| Formula | Space group | Theory | Remark | ΔH$_{mix}$ relative to Cs$_{2}$Sn$_{2}$Cl$_{5}$I (Amm2) and Cs$_{2}$Sn$_{2}$Br$_{5}$I (Amm2) [meV/atom] |
|---|---|---|---|---|
| Cs$_{2}$Sn$_{2}$Br$_{4}$ClI | Amm2 | DFT (PBEsol) | doubtful: the cell and its end members may not have kept one structure | -2.043 |